{"compound": "gaseous S(OH)", "system": "name: hydroxosulfur", "method": "ωB97M-V//ωB97X-D3(BJ)", "cation relaxation energy (E_relaxed − E_neutral geometry) [eV]": -0.20, "E(anion//anion) − E(anion//neutral) [eV]": -0.23}
{"compound": "Co6 Ge6 Hf1", "space_group": "P6/mmm, hexagonal", "system": "DFT-r2SCAN optimised crystal structure", "method": "PBEsol + Boltzmann transport with a constant relaxation time", "remark": "the same calculation in r2SCAN missed its lab check on Hall coefficients for a constant mean free path; so anisotropic that a polycrystal's value can lie far from the mean", "weak-field ordinary Hall coefficient at 295 K with the magnetic field along the a axis [×10⁻¹⁰ m³/C]": 2.17, "low-field ordinary RH (295 K, H ∥ c) [×10⁻¹⁰ m³/C]": 5.83, "orientation-averaged normal Hall coefficient at 295 K (low field, negative for n-type conduction) [×10⁻¹⁰ m³/C]": 3.39}
{"compound": "AlH₂(CH₃) surface species on an Al₃Ta(110) slab with aluminum termination", "method": "r²SCAN+rVV10//rev-vdW-DF2", "remark": "the same calculation in rev-vdW-DF2 missed its lab check on binding energies", "harmonic free energy of adsorption at 10 Pa and 200 °C [eV]": -1.10, "harmonic free energy of adsorption at 10 Pa and 300 °C [eV]": -0.83, "harmonic free energy of adsorption at 10 Pa and 400 °C [eV]": -0.56}
{"compound": "fcc Cu symmetric tilt Σ5 (210)/[001] GB with Ti solute", "system": "segregation site: most compressed Cu, boundary area per solute atom = 0.86 nm²", "method": "r2SCAN", "remark": "this method missed its lab check", "segregation energy from substitutional solution in bulk copper (negative when the solute is bound) [eV]": 0.01}
{"compound": "Al₂O₃ in non-crystalline form", "system": "reaction Al-O + H2O → Al-OH + H-O of one molecule with one Al-O bond, mean of representative bonds, n = 3", "method": "r²SCAN+rVV10", "remark": "this method missed its lab check on reaction energies; a learned potential made the glass; the search is unsure in glasses with a metal; many such bonds gave no path; at some sites the attacked bond doesn't fully break; at some sites it includes a lasting rearrangement of the glass", "energy change on reaction, starting from the free gas and the gas-free glass (negative when favoured) [eV]": 0.52}
{"compound": "decomposition of surface-bound CH₃C(C)O to surface-bound CH₂C(C)O and hydrogen adatom on Mo(321)", "method": "harmonic transition-state theory on rev-vdW-DF2", "remark": "this method missed its lab check on barriers", "log10 of the forward rate coefficient in s⁻¹ at 200 °C": 7.5, "log10 of the forward rate coefficient in s⁻¹ at 300 °C": 8.4, "log10 of the forward rate coefficient in s⁻¹ at 400 °C": 9.0, "log10(k_rev/s⁻¹) at 300 °C, per site at unit coverages": 6.4}
{"compound": "initially bare monoclinic HfO2(-111), after adsorbing 3.1 HBr per nm²", "system": "1.31 nm² cell", "method": "r²SCAN+rVV10", "remark": "a rebuilt layer, which a real surface needn't reach", "number of cleaved back bonds in the supercell": 2}
{"compound": "K–Ga pair (neutral atoms, isolated)", "system": "most stable electronic state found, E = 0 for the dissociated atoms", "method": "scalar-relativistic ωB97M-V", "remark": "not checked against measurements", "interatomic potential energy U(r) at r = 0.5 Å [eV]": 1124.9, "interatomic potential energy U(r) at r = 0.6 Å [eV]": 601.7, "interatomic potential energy U(r) at r = 0.7 Å [eV]": 349.1, "interatomic potential energy U(r) at r = 0.8 Å [eV]": 218.3, "interatomic potential energy U(r) at r = 0.9 Å [eV]": 143.5, "interatomic potential energy U(r) at r = 1 Å [eV]": 96.39}
{"compound": "interstitial F at the (110) twin boundary in NiSi with the MnP structure", "system": "1 solute atom per 0.68 nm²", "method": "r2SCAN", "remark": "not checked against measurements", "interstitial segregation energy from bulk NiSi at the lowest-energy segregation site (negative if exothermic) [eV]": -0.85}
{"compound": "reaction Ru(Me-amd)2* → Ru(Me-amd)* + Me-amd* on Ru(0001)", "system": "Me-amd: N,N'-dimethylacetamidinate", "method": "harmonic transition-state theory on RPBE//rev-vdW-DF2", "log10 of the forward rate coefficient in s⁻¹ at 200 °C": 13.0, "log10 of the forward rate coefficient in s⁻¹ at 300 °C": 13.1, "log10 of the forward rate coefficient in s⁻¹ at 400 °C": 13.1, "log10(k_rev/s⁻¹) at 300 °C, per site at unit coverages": 6.6}
{"compound": "elemental silicon", "system": "substitutional nitrogen neighboring substitutional germanium (N_Si–Ge_Si), charge 0, spin 1/2, about C3v symmetry, nucleus: Si with 4 Si at 2.35 to 2.36 Å, 5.86 Å from the atom with the most spin, mean of 3 alike", "method": "r²SCAN on HSE06 geometries", "remark": "sensitive to the k-mesh", "integrated spin magnetization in the atom's Voronoi volume [electrons]": 0.020}
{"compound": "SiMe3(NHSiMe3) adsorbed on bare RuO2(110)", "system": "adsorbed as the whole molecule, 0.85 per square nanometre", "method": "rev-vdW-DF2", "remark": "the same calculation in r2SCAN+rVV10 missed its lab check", "E_slab+ads − E_slab − E_ads,free [eV]": -2.11}
{"compound": "RuO₂/AlN/RuO₂ stack in short circuit ((0001)-oriented wurtzite film, O-terminated (100) electrodes)", "system": "8 cation planes thick, rutile RuO2 strained to fit the film, single domain, at the interface that the polarization points toward", "method": "r²SCAN+rVV10", "remark": "not checked against measurements; an electrode reconstructed; an interface reacted", "areal number density of film Al to electrode Ru contacts [per nm²]": 6.0, "d_min(Al_film–Ru_electrode) [Å]": 2.69, "⟨d⟩ of Al(film)–Ru(electrode) contacts [Å]": 2.98}
{"compound": "cubic aluminum monophosphide", "system": "T = 300 K, BTE-RTA", "method": "r²SCAN + Boltzmann transport (3- and 4-phonon and isotope scattering)", "frequency below which phonons carry 10% of the heat [THz]": 0.92, "frequency below which phonons carry 50% of the heat [THz]": 3.4, "frequency below which phonons carry 90% of the heat [THz]": 6.0}
{"compound": "Co(0001) with an adatom", "system": "reaction Co* + 2 CO(g) → Co(CO)2(g) at the added Co atom (originally bonded to 3 Co), 1.31 nm² cell", "method": "RPBE//r²SCAN+rVV10", "remark": "not checked against measurements", "overall reaction energy per removed atom [eV]": -0.22}
{"compound": "clean W(110)", "system": "O atom (bonded to Ru) of intact adsorbed RuO4, coverage = 0.88/nm2", "method": "r²SCAN on r²SCAN+rVV10 geometries", "remark": "partly dissociated, with a bond stretched by over 18%; at best metastable, as a reacted form is lower", "Bader effective charge of oxygen in the ground state [e]": -0.61}
{"compound": "amorphous InGaZnO4", "system": "Zn atom (bonded to 4 O; 3.40 Å from the defect) at an O vacancy holding one H (charge -1; as H on metal; the missing O was bonded to 2 In, 1 Ga and 1 Zn; nearest metals In at 2.1 Å, Ga at 2.1 Å, Zn at 2.2 Å, In at 2.3 Å and Zn at 3.3 Å)", "method": "r2SCAN", "remark": "not checked against measurements; a learned potential made the glass; it may ionize in a larger cell; metals trap two of the electrons, and in HSE06 such forms are almost never as stable as charge +1; without the cell's charged background, about 0.2 eV higher per unit of positive charge; with the core hole its sign may differ", "initial-state ΔBE(Zn 1s) vs. the Zn mean in the defect-free film [eV]": 0.47, "initial-state Zn 1s core-level binding energy shift relative to the same atom in the defect-free structure [eV]": -0.08}
{"compound": "clean Ge(111)-2×2 with adatoms", "system": "reaction SiH2Cl2(g) → SiHCl2* + H* (dissociative adsorption; SiHCl2 goes to the Ge rest atom and H to the Ge adatom) at an adatom and the nearest rest atom (bare Ge and bare Ge), 1.66 nm² cell", "method": "r²SCAN+rVV10", "remark": "this method missed its lab check on barriers", "activation energy with respect to the adsorbed reactant [eV]": 0.62, "ΔE‡ measured from the infinitely separated reactants [eV]": 0.24, "reverse barrier height Eb,rev [eV]": 0.52, "overall kinetic barrier (largest cumulative energy climb between any state and a later one) [eV]": 0.62}
{"compound": "non-crystalline In–Ga–Zn oxide with [In]:[Ga]:[Zn] = 4:2:3", "system": "O atom (neighbours Ga at 1.93 Å (which has 5 O), Zn at 2.02 Å (5 O), In at 2.24 Å (6 O), In at 2.26 Å (6 O)), quenched structure 2, no defects, broadening of 1 eV, energy axis shifted so the ZnO peak matches experiment", "method": "r²SCAN with half a core hole", "remark": "such values missed their lab check; a learned potential made the glass", "O K-edge onset energy (σ = 0.25 Mb) [eV]": 531.66, "O K-edge XAS intensity-weighted average energy (IWAE, 528–548 eV) [eV]": 538.84, "energy position of peak 1 of 2 in the O K-edge X-ray absorption near-edge structure [eV]": 533.9, "O K-edge absorption peak energy (2nd of 2 peaks) [eV]": 540.4}
{"compound": "aqueous [In(H2PO2)(H2O)5]²⁺", "system": "octahedral, singlet, ligand bound by 1 O; ligand, in any protonation state: hypophosphite", "method": "B3LYP-D4/C-PCM with no outer waters", "In-O(ligand) coordination bond length [Å]": 2.105, "length of the shortest In–OH₂ bond [Å]": 2.196, "longest In–OH2 bond length [Å]": 2.222}
{"compound": "clean Ir(111)", "system": "C atom (bonded to O and 2 C, and to Ir of the surface; C-O 1.40 Å, C-C 1.44 to 1.52 Å, C-surface Ir 2.12 Å) of intact adsorbed hexafluoroacetylacetone (enol), coverage = 0.98/nm2", "method": "PBEsol ΔSCF on r²SCAN+rVV10 geometries", "remark": "not checked against measurements", "core-level C 1s binding-energy shift (relative to C bonded to O and 2 C in gaseous Hhfac, 1.31, 1.36 and 1.52 Å from its heavy neighbours, after adding the adsorbate-free surface's work function) [eV]": -2.51}
{"compound": "an isolated pair of neutral P and Sr atoms", "system": "lowest electronic state found, relative to the separate atoms", "method": "scalar-relativistic r²SCAN", "remark": "not checked against measurements", "interatomic potential energy U(r) at r = 0.2 Å [eV]": 10581.8, "interatomic potential energy U(r) at r = 0.25 Å [eV]": 6503.5, "interatomic potential energy U(r) at r = 0.3 Å [eV]": 4235.5, "interatomic potential energy U(r) at r = 0.35 Å [eV]": 2913.5, "interatomic potential energy U(r) at r = 0.4 Å [eV]": 2100.0, "interatomic potential energy U(r) at r = 0.45 Å [eV]": 1552.6}
{"compound": "reaction Pt(MeCp)(CH3)3(g) + SiH2I2(g) → PtSi(s) + cyclo[C(CH2)CHCHCHCH](g) + 3/2 C2H4(g) + 2 H2(g) + 2 HI(g)", "method": "r²SCAN+rVV10//rev-vdW-DF2", "remark": "this method missed its lab check, putting depositions too far uphill", "ΔE_elec of reaction [eV]": 1.82, "free energy of reaction, ΔGr, at 200 °C and a partial pressure of 1 bar for each gas [eV]": -1.43, "free energy of reaction, ΔGr, at 300 °C and a partial pressure of 1 bar for each gas [eV]": -1.99, "free energy of reaction, ΔGr, at 400 °C and a partial pressure of 1 bar for each gas [eV]": -2.55}
{"compound": "an isolated pair of neutral Mg and Ge atoms", "system": "lowest electronic state found, head-on collision, by centre-of-mass energy", "method": "scalar-relativistic r²SCAN", "remark": "not checked against measurements", "classical turning point at 1 eV [Å]": 1.918, "classical turning point at 3 eV [Å]": 1.769, "classical turning point at 10 eV [Å]": 1.501, "classical turning point at 30 eV [Å]": 1.187, "classical turning point at 100 eV [Å]": 0.896, "classical turning point at 300 eV [Å]": 0.679}